r2SCAN+rVV10//rev-vdW-DF2 gives the loss of one H atom from adsorbed CH3CH(CH3)OH to the Ir(111) surface, leaving CH3C(CH3)OH* and H*, at a PF3 precoverage of 2.9 per nm² (periodic surface cell of 1.03 square nanometres) (remark: the same calculation in rev-vdW-DF2 missed its lab check on clean surfaces' barriers) an activation barrier from the adsorbed reactant of 0.81 eV and an energy of the transition state less that on the clean surface, both relative to the gas of -0.07 eV.
rev-vdW-DF2 predicts that the reaction CH3OH* → CH3O* + H* on Ru(0001) precovered with 2.9 CH2CHCH2 per nm² (1.02 nm² cell) (remark: this method missed its lab check on clean surfaces' barriers) has an activation barrier from the adsorbed reactant of 0.53 eV and a reverse activation barrier from the separately adsorbed products of 1.28 eV.
RPBE//rev-vdW-DF2 gives the reaction AlH(CH3)* → Al(CH3)* + H* on Al-terminated NiAl(100) an activation barrier from the adsorbed reactant of 0.35 eV.
RPBE//rev-vdW-DF2 predicts that the reaction SiH2F2* → SiH2F* + F* on Si/Ti-terminated Ti5Si3(0001) (remark: the program warned about an electronic state; the barrier may be too low, as DFT didn't follow the whole path) has an activation barrier from the adsorbed reactant of 0.27 eV and an energy of the transition state relative to the gas-phase reactant of -1.29 eV.